Simulation summary

| Compound | Symmetry | System | Method | Result |
|---|---|---|---|---|
| Ba5Sb2O2 | C2/m | - | r2SCAN meta-GGA | volume 39.9 Å³/atom |
| Fe2GeO4 | Fd-3m | - | r2SCAN+U, quasi-harmonic to first order | mean linear thermal expansion at 300 K by r2SCAN+U 6.6 10⁻⁶/K; mean linear thermal expansion from 300 to 1000 K by r2SCAN+U 7.9 10⁻⁶/K; mean Grüneisen parameter at 300 K by r2SCAN+U 1.21; thermal pressure coefficient at 300 K by r2SCAN+U 3.59 MPa/K |
| Hf-Cu compound HfCu₂ | P6/mmm, No. 191 | (112̄0) slab | r2SCAN meta-GGA | adsorption energy of whole H2O in r2SCAN -0.99 eV |
| cerium palladium arsenide CePd₂As₂ | I4/mmm, No. 139 | (105) slab | r2SCAN meta-GGA | work function 3.55 eV |